crystal	space group	functional	formation energy [eV per atom]
NbW6CN6	P3m1	hybrid DFT (HSE06)	-0.25